Calculated properties

We ran rev-vdW-DF2 on an ordered monolayer of the phosphonic acid C6H2F5O3P (R-PO(OH)2 → RPO3H* + H*, R = pentafluorophenyl, H* on a surface anion) on bare (111) surface of Cu2O (3.23 molecules per nm², 2 per cell) (remark: this kind of calculation missed its lab check; such tilts were far too large; a non-stoichiometric surface may be more stable; includes a rearrangement of the surface) and found that its average tilt of the tails away from the perpendicular to the surface is 37 deg.